DFT results

DFT-PBEsol gives Ag grain boundary diffusion along the Σ9 (221)[1$\bar{1}$0] symmetric tilt boundary in fcc Rh (remark: the same calculation in r2SCAN missed its lab check) an E$_m$ of the Ag–vacancy complex on Rh sites, ∥ [1$\bar{1}$0] of 1.67 eV, an E$_m$ of the Ag–vacancy complex on Rh sites, ∥ [11$\bar{4}$] of 1.96 eV, an energy barrier for Ag interstitial or interstitialcy migration along [1$\bar{1}$0] of 1.32 eV and an energy barrier for Ag interstitial or interstitialcy migration along [11$\bar{4}$] of 1.61 eV.